crystal, symmetry, case, theory, remark, electron affinity [eV]
Cs2PbSn2Te4, C2/m, "(010) surface, 4.4 Å film", DFT (r2SCAN), -, 3.59
NiS2, P21/c, "sheet, 1 layer", HISS, -, 3.55
MgCdZnTe3(010) surface, "Imm2, no. 44", 4.5 Å film, DFT (PBEsol), -, 3.34
EuAuAs(11-20) surface, "P63/mmc, no. 194", 4.4 Å film, hybrid DFT (HSE06), doubtful, 3.40
ordered PbS0.4Se0.2Te0.4(010) surface, "Imm2, no. 44", 9.3 Å film, DFT (PBEsol), -, 3.76
InAlO3, Pnma, "(100) surface, 7.9 Å film", hybrid DFT (HSE06), -, 4.40
Sr2CuP2O8, C2/m, "(001) surface, 12.6 Å film", r2SCAN+D3(BJ)-ATM, not the ground state, 4.52
clinopyroxene SrCoGe2O6(001) surface, -, 7.9 Å film, HSE12, -, 2.45
SrMn2F6(010) surface, "C2/m, no. 12", 4.1 Å film, DFT (PBEsol), not the ground state, 2.73
cadmium oxide (CdO), "Pm-3n, no. 223", "(110) surface, 8.8 Å film", DFT (LDA), -, 5.16
BaSn2Te3, P-1, "(010) surface, 20.9 Å film", hybrid DFT (HSE06), -, 4.56
InGa3Al2As6(100) surface, "C2, no. 5", 12.1 Å film, r2SCAN+D3(BJ)-ATM, -, 4.06
AuTlBr4, "C2/m, no. 12", "isolated sheet, 4 layers", HISS+SOC, -, 5.68
Ca2CrNbO6(010) surface, "P21/c, no. 14", 5.5 Å film, hybrid DFT (HSE06), not the ground state, 2.08
ordered Ge0.25Si0.75(110) surface, "I-42d, no. 122", "15.5 Å film, hydrogen-capped", DFT (PBEsol), -, 3.76
matlockite-type BaFI, P4/nmm, "(100) surface, 9.2 Å film", DFT (PBEsol), -, 1.48